{"formula": "BiO(IO3)", "sg": "Pca21", "xc": "HSE06+D3", "net moment [μB per atom]": 0.00}
{"formula": "Be₂LaSi₂", "sg": "I4/mmm, No. 139", "xc": "DFT-PBE", "net moment [μB per atom]": 0.00}
{"formula": "LuCsO₂", "sg": "P6₃/mmc, No. 194", "xc": "r²SCAN+rVV10", "net moment [μB per atom]": 0.00}
{"formula": "zinc blende boron phosphide", "xc": "r²SCAN+rVV10", "net moment [μB per atom]": 0.00}
{"formula": "BeCu₂", "sg": "I4/mcm, No. 140", "xc": "DFT-PBE", "net moment [μB per atom]": 0.00}
{"formula": "V₂Nb₃GeSi₂", "sg": "Cmcm, No. 63", "xc": "DFT (r2SCAN)", "remark": "the magnetic order is undecided", "net moment [μB per atom]": 0.00}
{"formula": "AlLi₅Se₄", "sg": "P2₁/m, No. 11", "xc": "DFT (r2SCAN)", "net moment [μB per atom]": 0.00}
{"formula": "rock salt yttrium monotelluride", "xc": "DFT (r2SCAN)", "net moment [μB per atom]": 0.00}
{"formula": "Ca₃SrO₄", "sg": "I4/mmm, No. 139", "xc": "DFT (r2SCAN)", "net moment [μB per atom]": 0.00}
{"formula": "AuLaTe", "sg": "Pnma, No. 62", "xc": "DFT (r2SCAN)", "net moment [μB per atom]": 0.00}
{"formula": "B₂AsP", "sg": "Pna2₁, No. 33", "xc": "r²SCAN+rVV10", "net moment [μB per atom]": 0.00}
{"formula": "Pb₃Br₇", "sg": "C2/m, No. 12", "xc": "r²SCAN+rVV10", "net moment [μB per atom]": 0.00}
{"formula": "PdRhGe₂", "sg": "P2₁/c, No. 14", "xc": "DFT (r2SCAN)", "net moment [μB per atom]": 0.00}
{"formula": "Pd₂IrMo", "sg": "P2/m, No. 10", "xc": "DFT (r2SCAN)", "net moment [μB per atom]": 0.00}
{"formula": "Mo3Ge4Si2", "sg": "Pmmn", "xc": "DFT (r2SCAN)", "net moment [μB per atom]": 0.00}
{"formula": "Al₆ZnBeAs₈", "sg": "P3m1, No. 156", "xc": "DFT (r2SCAN)", "net moment [μB per atom]": 0.00}
{"formula": "NbTiSi₃Sb", "sg": "Pmmn, No. 59", "xc": "DFT (r2SCAN)", "net moment [μB per atom]": 0.00}
{"formula": "Zr2AsS2", "sg": "R-3m", "xc": "r²SCAN+rVV10", "net moment [μB per atom]": 0.00}
{"formula": "niobium diiodide (NbI₂)", "sg": "F-43m, No. 216", "xc": "DFT (r2SCAN)", "net moment [μB per atom]": 0.00}
{"formula": "WLi₂N₂", "sg": "P6₃/mmc, No. 194", "xc": "DFT (r2SCAN)", "net moment [μB per atom]": 0.00}
{"formula": "Th₅O₈Te₂", "sg": "I4/mmm, No. 139", "xc": "r²SCAN+rVV10", "net moment [μB per atom]": 0.00}
{"formula": "BiLuO₄", "sg": "P2/m, No. 10", "xc": "r²SCAN+rVV10", "net moment [μB per atom]": 0.00}
{"formula": "AlGaS₃", "sg": "Cc, No. 9", "xc": "DFT (r2SCAN)", "net moment [μB per atom]": 0.00}
{"formula": "NiYSi₂", "sg": "Cmcm, No. 63", "xc": "DFT (r2SCAN)", "net moment [μB per atom]": 0.00}
{"formula": "CuTcO4", "sg": "P-43m", "xc": "r²SCAN+rVV10", "net moment [μB per atom]": 0.00}
{"formula": "LaBN2", "sg": "Cmc21", "xc": "r²SCAN+rVV10", "net moment [μB per atom]": 0.00}
{"formula": "CdCa₃S₄", "sg": "C2/m, No. 12", "xc": "r²SCAN+rVV10", "net moment [μB per atom]": 0.00}
{"formula": "WC-type tantalum nitride", "xc": "r²SCAN+rVV10", "net moment [μB per atom]": 0.00}
{"formula": "CdLaCsSe₃", "sg": "Cmcm, No. 63", "xc": "r²SCAN+rVV10", "net moment [μB per atom]": 0.00}
{"formula": "CuBi₂KTe₄", "sg": "P2/m, No. 10", "xc": "r²SCAN+rVV10", "net moment [μB per atom]": 0.00}
{"formula": "NbZrSc₂N₄", "sg": "P4/mmm, No. 123", "xc": "DFT (r2SCAN)", "net moment [μB per atom]": 0.00}
{"formula": "LaRu3C", "sg": "Pm-3m", "xc": "DFT (r2SCAN)", "net moment [μB per atom]": 0.00}